DFT results

an unsupported 6-cation-layer HfO2 (111) slab cleaved from the monoclinic P21/c phase (bare, doped with 1 La for Hf and 1 interstitial H per 49 Å² cell, dopants in the outermost cation layer) was studied in r2SCAN+rVV10 (remark: not checked against measurements), where its E_sol (from H2O and hexagonal La2O3, releasing m-HfO2) equals -2.005 eV per La and its doping-induced change in the vacuum level difference (dopant-side surface minus opposite surface) equals -0.99 eV.
an unsupported 6-cation-layer ZrO2 (-111) slab cleaved from the monoclinic P21/c phase (2×1 cell, bare, doped with 2 La for Zr and 1 O vacancy per 89 Å² cell, dopants in the outermost cation layer) was studied in r2SCAN on r2SCAN+rVV10 geometries (remark: not checked against measurements), where its dopant solution energy (source: hexagonal La2O3, sink: monoclinic ZrO2) equals -0.651 eV per La and its doping-induced change in the vacuum level difference (dopant-side surface minus opposite surface) equals -0.75 eV.